formula  space group  case  theory  remark  result
wurtzite AlN  P63mc, #186  C–Si complex (CN–SiAl), charge +1, spin 1/2, about Cs symmetry, nucleus: C with 1 Si at 1.82 Å and 3 Al at 1.99 to 2.11 Å, part of the defect and with the most spin  r2SCAN on HSE06 geometries  -  Voronoi spin population of the atom 0.589 electrons
zircon (ZrSiO4)  -  F on the O site (FO), charge 0, spin 1/2, about Cs symmetry, nucleus: Zr with 7 O at 2.12 to 2.34 Å, with the most spin  HSE06  this charge is never the stable one  Voronoi spin population of the atom 0.689 electrons; spin-up minus spin-down s occupation in the atom's PAW sphere 0.066 electrons; site-projected net spin of p character (PAW sphere) -0.002 electrons; d-projected spin magnetization within the atom's PAW sphere 0.540 electrons; f-orbital spin population in the atom's PAW sphere 0.001 electrons